{"formula": "CdI2-type nickel(IV) oxide", "case": "double counting: following, bands: r2scan, kelvin: 600, wavelength: 633", "xc": "r2SCAN+DMFT at 600 K with no U on the anions", "computed paramagnetic bandgap Eg in the dynamical mean-field theory optics calculation [eV]": 1.3, "reflectance at a wavelength of 633 nm from dynamical mean-field theory [%]": 44, "DMFT absorption coefficient at 633 nm [per μm]": 28.4, "photon energy at α = 5 × 10⁴ cm⁻¹ for an insulator in DMFT [eV]": 1.5, "DMFT-calculated solar absorptivity of the insulator at a film thickness of 200 nm [%]": 63}
{"formula": "BaGa2As2", "sg": "P21/c", "xc": "HSE06", "formation energy per atom [eV/atom]": -0.77}
{"formula": "Cu3TiTe4", "sg": "P-43m", "xc": "r2SCAN+rVV10", "incompressibility [GPa]": 35}
{"formula": "Th2Ge", "sg": "I4/mcm", "case": "(103) facet", "xc": "r2SCAN", "surface formation energy [J/m^2]": 1.41}
{"formula": "L12 ScPt3", "xc": "r2SCAN, for the best-conducting or the mean polarisation", "remark": "above a zero of ε1 at 1.01 eV that is too damped to count", "lowest plasmon excitation energy (polarization-averaged or polarized along the best-conducting direction) [eV]": 11.64}
{"formula": "PbLa2Te4", "sg": "I-42d", "case": "(100) surface", "xc": "r2SCAN", "surface formation energy [J/m^2]": 0.35}
{"formula": "AcBN2", "sg": "P-1", "xc": "r2SCAN", "highest zone-centre vibrational wavenumber excluding the longitudinal-optical (LO) shift [cm⁻¹]": 1202, "Raman shift of the strongest line from 700 to 1400 cm⁻¹ [cm⁻¹]": 754, "Raman scattering efficiency of the strongest peak in the 700–1400 cm⁻¹ range [10⁻⁹ per cm and steradian]": 51.6, "fraction of the full spectrum's integrated Raman intensity due to the strongest line from 700 to 1400 cm⁻¹ [%]": 7, "total Raman efficiency S_tot in the 700–1400 cm⁻¹ window without LO lines [10⁻⁹ per cm and steradian]": 196.4}
{"formula": "AlSiO3", "sg": "P-31m", "xc": "HSE06", "maximum directional lattice thermal conductivity κ_lat at T = 300 K (BTE with HSE06 force constants) [W m⁻¹ K⁻¹]": 94.86}
{"formula": "GaAl2P3", "sg": "Cc", "case": "(101) facet", "xc": "r2SCAN+rVV10", "surface formation energy [J/m^2]": 1.13}
{"formula": "olivine-type CaMnSiO4", "xc": "r2SCAN+U", "formation energy per atom [eV/atom]": -2.99}
{"formula": "rock salt zirconium(IV) carbide", "xc": "PBEsol", "300 K nanowire resistivity for a square cross section 8 nm on a side [μΩ·cm]": 42.7}
{"formula": "K4MgF6", "sg": "R-3c", "xc": "r2SCAN+rVV10", "net magnetic moment μ [μ_B/atom]": 0.00}